Simulation summary

Crystal & Symmetry & Functional & Result \\
\hline
NaAlSiS4 & Cmcm & r²SCAN & mh* along c 0.46 mₑ \\
PrPmO2(O2) & Cm & r²SCAN & mh* (∥ b) 0.95 mₑ; hole effective mass at 12° from the normal to the bc plane 1.8 mₑ; effective mass of holes at 12° to the c-axis 4.2 mₑ \\
C26H24Cl2CoN4O8 & P-1 & r2SCAN+rVV10 & m*h (13° off [111]) 50 mₑ \\
MnFe2(PO4)3 & C2/c & r2SCAN+U & effective mass of holes at 2° to the c-axis 3.1 mₑ; hole effective mass at 2° from the normal to the bc plane 4.3 mₑ; mh* (∥ b) 10 mₑ \\
NaAcRuH6 & P3m1 & r²SCAN & basal-plane hole effective mass 24 mₑ; mh* along c 2.0 mₑ \\
Ag5BiO4 & P2_1/c & r²SCAN & mh* (∥ b) 1.2 mₑ; effective hole mass along a direction tilted 12° from the normal to the a–b plane 4.0 mₑ; mh* (12° from a) 5.6 mₑ \\
Ca2OTe & P4/nmm & r²SCAN & basal-plane hole effective mass 3.0 mₑ; mh* along c 0.33 mₑ \\
SrPb3F8 & I4/mmm & r²SCAN & basal-plane hole effective mass 6.6 mₑ; mh* along c 3.7 mₑ \\
SrMgCu2H6 & C2/c & r²SCAN & effective mass of holes at 4° to the c-axis 0.62 mₑ; hole effective mass at 4° from the normal to the bc plane 0.81 mₑ; mh* (∥ b) 1.0 mₑ \\
AgAsF6 (silver(I) hexafluoroarsenate) & P-31c & r²SCAN & mh* along c 12 mₑ \\
NaPbLaBr6 & P-31c & r2SCAN+rVV10 & basal-plane hole effective mass 0.76 mₑ; mh* along c 0.78 mₑ \\
C16H12N2S2 & P2_1/m & r2SCAN+rVV10 & mh* (13° from a) 1.4 mₑ; mh* (∥ b) 3.2 mₑ; effective hole mass along a direction tilted 13° from the normal to the a–b plane 7.5 mₑ \\
C7H9Br4NTi & Aea2 & r2SCAN+rVV10 & mh* (∥ b) 6.5 mₑ; mh* along c 15 mₑ \\
AgFeF4 & Cmcm & r2SCAN+U & mh* along c 5.3 mₑ; a-axis hole effective mass 6.3 mₑ; mh* (∥ b) 46 mₑ \\
C12H12N2O16Yb2 & P-1 & r2SCAN+rVV10 & effective hole mass along a direction 13 degrees from the crystallographic b axis 5.7 mₑ; mh* (13° from a) 10 mₑ; effective hole mass along a direction tilted 10° from the normal to the a–b plane 24 mₑ \\
Nd4S3Br6 & C2/c & r2SCAN+rVV10 & a-axis hole effective mass 3.5 mₑ; mh* (∥ b) 5.1 mₑ; mh* (⊥ ab plane) 8.0 mₑ \\
SrSiAs2 & C2/c & r2SCAN+rVV10 & hole effective mass at 2° from the normal to the bc plane 1.3 mₑ; mh* (∥ b) 1.7 mₑ; effective mass of holes at 2° to the c-axis 3.9 mₑ \\
Sr2GaAsSe5 & Cmc2_1 & r2SCAN+rVV10 & a-axis hole effective mass 0.31 mₑ; mh* along c 0.42 mₑ; mh* (∥ b) 14 mₑ \\
C4H8AgNO4S2 & P21/c & r2SCAN+rVV10 & mh* (∥ b) 1.7 mₑ; effective mass of holes at 12° to the c-axis 15 mₑ; hole effective mass at 12° from the normal to the bc plane 26 mₑ \\
Cu2CrS4 & I-42m & r2SCAN+rVV10 & basal-plane hole effective mass 0.62 mₑ \\
Fe2PdBr6Cl2 & P-3 & r2SCAN+U+rVV10 & basal-plane hole effective mass 2.9 mₑ; mh* along c 8.1 mₑ \\
C18H10Cd2N4O12 & C2/m & r2SCAN+rVV10 & mh* (∥ b) 8.1 mₑ; effective hole mass along a direction tilted 18° from the normal to the a–b plane 15 mₑ; mh* (18° from a) 38 mₑ \\
Cu3NiCl8 & C2/m & r2SCAN+U+rVV10 & mh* (∥ b) 0.66 mₑ; a-axis hole effective mass 43 mₑ \\
NaFe(SO4)2 & C2/m & r2SCAN+U & effective mass of holes at 34° to the c-axis 2.0 mₑ; mh* (∥ b) 2.9 mₑ; hole effective mass at 34° from the normal to the bc plane 14 mₑ \\
LaAuOSe & P4bm & r²SCAN & basal-plane hole effective mass 0.59 mₑ; mh* along c 1.7 mₑ \\
MgZn4Co6O16 & Cm & r2SCAN+U & a-axis hole effective mass 6.9 mₑ; mh* (∥ b) 7.8 mₑ \\
V9Sb7O32 & P-1 & r2SCAN+U & mh* (2° from a) 4.7 mₑ; effective mass of holes at 10° to the c-axis 25 mₑ \\
RbK2GaAs2 & Ibam & r2SCAN+rVV10 & mh* along c 0.91 mₑ; a-axis hole effective mass 1.0 mₑ; mh* (∥ b) 8.4 mₑ \\
Tl3Sm3NpS8 & R-3m & r2SCAN+rVV10 & basal-plane hole effective mass 0.65 mₑ; mh* along c 0.25 mₑ \\
LiMnInBr4 & P2_1/m & r2SCAN+U+rVV10 & effective mass of holes at 4° to the c-axis 0.71 mₑ; mh* (∥ b) 4.5 mₑ; hole effective mass at 4° from the normal to the bc plane 5.4 mₑ \\
CrTaNbO6 & P4_2nm & r2SCAN+U & basal-plane hole effective mass 1.4 mₑ \\
FeOF (iron(III) oxyfluoride) & P4_12_12 & r2SCAN+U & basal-plane hole effective mass 6.8 mₑ; mh* along c 1.4 mₑ \\